Calculated properties

DFT-PBE gives In2GaAlSb4 (P-42m) (remark: doubtful) a shear modulus (Hill average) of 18.97 GPa, a Young's modulus (Hill average) of 49.40 GPa, an elastic constant C11 of 58.91 GPa, an elastic constant C12 of 34.94 GPa, an elastic constant C13 of 30.61 GPa and an elastic constant C33 of 63.55 GPa.
DFT-PBE gives a (100)-oriented film of Mo$_2$SiGe (about 10 Å thick, with Nb for the outermost Mo) a density of states within about 0.2 eV of the Fermi level of 0.648 states/eV per atom.
rev-vdW-DF2 predicts that a sheet of In2TeSe (P63mc) (3 layers) (remark: doubtful) has an ionization potential of 5.1 eV.
PET-OMAD-S (machine-learned potential) gives MgZrRuGa (F$\bar{4}$3m) a longitudinal speed of sound in a polycrystal of 4.889 km/s, a transverse speed of sound in a polycrystal of 2.213 km/s and an elastic Debye temperature of 291.5 K.
PET-OMat-S (machine-learned potential) predicts that CoAl$_3$ (R$\bar{3}$m) has an elastic constant C44 of 50.45 GPa, a Poisson's ratio (Hill average) of 0.288, a longitudinal speed of sound in a polycrystal of 6.513 km/s, a transverse speed of sound in a polycrystal of 3.556 km/s and an elastic Debye temperature of 485.7 K.
DFT-HSE06 gives a MgHg$_2$STe$_2$(11$\bar{2}$0) slab (P3m1) (8.9 Å film) a computed smallest direct gap of 1.849 eV.
vdW-DF-C09 predicts that a FeB-type TiSi(100) slab (Pnma) (9.7 Å film) has a work function of 2.8 eV.
r²SCAN+D3(BJ) gives the point defect Li$_{Hg}^{0}$ (14-fold site) in Li$_4$MgHg$_2$Ge (R3m) (32-atom cell) a density of states within about 0.4 eV of the Fermi level of 0.239 states/eV per atom.
DFT-r2SCAN predicts that the point defect Sr$_{i}^{0}$ in SrMg$_2$N$_2$ (P$\bar{3}$m1) (30-atom cell) (remark: doubtful: the moment doesn't fit the electron count, so bands are partly filled on this k-mesh) has a net spin moment of the cell of 1.125 μB and a largest spin moment on one atom of 0.038 μB.
r²SCAN+SOC gives the point defect Vac$_{W}^{0}$ (next to 2 Mo and 6 W) in WMo (C2/m) (24-atom cell) a density of states within about 0.4 eV of the Fermi level of 0.526 states/eV per atom.
DFT-r2SCAN predicts that PtCu5 (C2/m) has a shortest distance between two atoms of 2.480 Å.
As measured, CaSb2O6 (P-31m) has a band gap of 3.6 eV (layered structure). HSE06@PBE gives rosiaite-type CaSb$_2$O$_6$ a computed band gap of 4.8 eV.
DFT-PBE predicts that CrMoCN (P3m1) (remark: doubtful) has an elastic constant C13 of 185.5 GPa, an elastic constant C33 of 808.2 GPa, an elastic constant C44 of 258.6 GPa, a Poisson's ratio (Hill average) of 0.227, a longitudinal speed of sound in a polycrystal of 9.088 km/s and a transverse speed of sound in a polycrystal of 5.404 km/s.
DFT-PBEsol gives the point defect La$_{Sr}$ in orthorhombic SrH$_2$ (1 in 8) a lattice constant a of 6.187 Å, a lattice constant b of 3.830 Å, a lattice constant c of 7.185 Å, a mean distance from the doped site to its 9 nearest neighbours of 2.461 Å and a change in volume per atom of -0.717 %.
DFT-PBEsol predicts that a (110)-oriented film of Co (about 9 Å thick, with Ni for the outermost Co) has a density of states within about 0.2 eV of the Fermi level of 1.250 states/eV per atom, a spin polarisation near the Fermi level of -73.86 % and a largest spin moment on one atom of 1.666 μB.
As measured, TlBr (Pm-3m) has a smallest direct gap of 3.02 eV. PBE0@PBE predicts that rock-salt TlBr has a computed smallest direct gap of 3.649 eV.